| compound | space group | case | theory | remark | total magnetic moment per atom [μB per atom] |
|---|---|---|---|---|---|
| tetragonal Ti2CoCu | P4mm, no. 99 | - | r2SCAN+rVV10 | - | 0.3 |
| (1 1 0) tetragonal MnFe4Ni5 surface | P4/m, no. 83 | 15.6 Å thick layer | DFT-PBEsol | - | 1.6 |
| Ti6WO12 | R-3 | (11-20) surface, 9.0 Å film | HSE12 | - | 0.2 |
| (1 0 0) monoclinic Fe2IrRh6 surface | C2/m, no. 12 | 12.4 Å thick layer | optB88-vdW | - | 0.6 |
| MoMn2B4 | Immm | (100) surface, 6.0 Å film | DFT-PBEsol | - | 0.6 |
| (0 0 1) cubic LaFeF6 surface | Fm-3m, no. 225 | 8.5 Å thick layer | EV93 | - | 0.6 |
| tetragonal FeRhCu2 | I-4m2, no. 119 | - | DFT-HSE06 | - | 1.1 |
| (11-20) trigonal RuRhCoAl3 surface | P3m1, no. 156 | 4.1 Å thick layer | r2SCAN+rVV10 | - | 0.3 |
| (1 1 0) tetragonal FeCuO surface | P4/nmm, no. 129 | 8.0 Å thick layer | DFT-PBEsol | not the ground state | 1.2 |
| EuZn2Sn2 | P4/nmm | - | HISS | - | 1.4 |
| Np2AsP | P4/mmm | - | DFT-r2SCAN | - | 2.0 |
| (11-20) trigonal SrRuFeO6 surface | P312, no. 149 | 5.0 Å thick layer | DFT-HSE06 | - | 0.4 |